First-principles data

When a H interstitial defect (H$_{i}$) in AsGa (charge -1, atom: Ga with 1 H at 1.66 Å and 4 As at 2.44 to 2.91 Å, 1.7 Å from the defect) is calculated with PBEsol ΔSCF on r²SCAN geometries (remark: such values missed their lab check, which had only other elements; one k-point can split like atoms by about 0.3 eV), the Ga 2p BE shift vs. pristine crystal is -0.68 eV.

We ran LAK ΔSCF on r²SCAN geometries on a Ga atom (with a share of the trapped electrons; neighbours O at 1.84, 1.88 and 1.89 Å; nearest metal In at 2.63 Å; 2.2 Å from the defect) at an O vacancy holding one H (charge -1; as H on metal; the missing O was bonded to 1 In and 3 Ga; nearest metals Ga at 2.0 Å, Ga at 2.2 Å, Ga at 2.5 Å, In at 2.5 Å and In at 2.9 Å) in amorphous InGaZnO4 (remark: not checked against measurements; a learned potential made the glass; metals trap two of the electrons, and in HSE06 such forms are almost never as stable as charge +1; without the cell's charged background, about 0.2 eV higher per unit of positive charge) and found that its ΔE$_{B}$(Ga 2p) with respect to the pristine-film Ga average is -0.37 eV.

When a Ga atom (with a share of the trapped electrons; neighbours O at 1.88, 1.91 and 1.91 Å; nearest metal In at 2.60 Å; 4.47 Å from the defect) at interstitial H (charge -1; as a hydroxyl; nearest metals Zn at 2.4 Å, In at 2.7 Å, Ga at 2.7 Å, Zn at 2.7 Å and In at 2.8 Å) in amorphous phase of In-Ga-Zn-O with 1:3:2 cation stoichiometry is calculated with r²SCAN ΔSCF (remark: not checked against measurements; a learned potential made the glass; metals trap two of the electrons, and in HSE06 such forms are almost never as stable as charge +1; includes a lasting rearrangement of the glass; without the cell's charged background, about 0.2 eV higher per unit of positive charge), the ΔE$_{B}$(Ga 2p) with respect to the pristine-film Ga average is -0.73 eV.

We ran r²SCAN ΔSCF on the F–F complex (F$_{i}$–F$_{i}$) in GaN (charge -2, atom: Ga with 2 F at 1.91 Å and 3 N at 1.96 to 1.97 Å, 1.9 Å from the defect) (remark: such values missed their lab check, which had only other elements) and found that its Ga 2p BE shift vs. pristine crystal is -0.45 eV, its initial-state contribution to the Ga 2p core-level shift relative to the perfect crystal is -0.68 eV and its screening contribution to the Ga 2p binding-energy shift with respect to the pristine crystal is 0.23 eV.

We ran HSE06 ΔSCF on r²SCAN geometries on a Ga atom (neighbours O at 1.87, 1.88, 2.09 and 2.10 Å; H at 1.62 Å; nearest metal Ga at 3.03 Å; 1.62 Å from the defect) at an O vacancy holding two H (charge 0; as two H on metals; the missing O was bonded to 3 Ga; nearest metals Ga at 1.8 Å, Ga at 1.8 Å, Ga at 2.5 Å, Ga at 3.1 Å and Ga at 3.5 Å) in Ga$_{2}$O$_{3}$ (amorphous) (remark: not checked against measurements; a learned potential made the glass) and found that its ΔE$_{B}$(Ga 2p) with respect to the pristine-film Ga average is 0.61 eV.

When the Ga–F complex (Ga$_{Al}$–F$_{O}$) in α-Al$_{2}$O$_{3}$ [R$\bar{3}$c] (charge +1, atom: Ga with 5 O at 1.84 to 2.05 Å and 1 F at 2.27 Å, part of the defect) is calculated with PBEsol ΔSCF on r²SCAN geometries (remark: such values missed their lab check, which had only other elements), the Ga 2p core-level shift with respect to Ga_Al in the 0 charge state is 0.76 eV.

When a Ga atom (with a share of the trapped electrons; neighbours O at 1.86, 1.89 and 1.90 Å; nearest metal In at 2.64 Å; 2.92 Å from the defect) at an O vacancy holding one H (charge -1; as H on metal; the missing O was bonded to 2 In and 1 Ga; nearest metals In at 1.8 Å, In at 2.2 Å, Ga at 2.9 Å, Ga at 3.2 Å and Ga at 3.2 Å) in amorphous In-Ga mixed oxide with a molar In-to-Ga ratio of 2:1 is calculated with LAK ΔSCF on r²SCAN geometries (remark: not checked against measurements; a learned potential made the glass; it may ionize in a larger cell; metals trap two of the electrons, and in HSE06 such forms are almost never as stable as charge +1; without the cell's charged background, about 0.2 eV higher per unit of positive charge), the ΔE$_{B}$(Ga 2p) with respect to the pristine-film Ga average is -0.76 eV.

We ran HSE06 ΔSCF on r²SCAN geometries on a Ga atom (neighbours O at 1.81, 1.86 and 1.88 Å; H at 1.58 Å; nearest metal In at 3.04 Å; 1.58 Å from the defect) at an O vacancy holding one H (charge -1; as H on metal; the missing O was bonded to 1 In and 2 Ga; nearest metals Ga at 1.9 Å, In at 2.5 Å, Ga at 2.7 Å, In at 3.0 Å and In at 3.6 Å) in amorphous In-Ga-Zn oxide (In:Ga:Zn = 1:2:1) (remark: not checked against measurements; a learned potential made the glass; metals trap two of the electrons, and in HSE06 such forms are almost never as stable as charge +1; includes a lasting rearrangement of the glass; without the cell's charged background, about 0.2 eV higher per unit of positive charge) and found that its ΔE$_{B}$(Ga 2p) with respect to the pristine-film Ga average is -0.30 eV.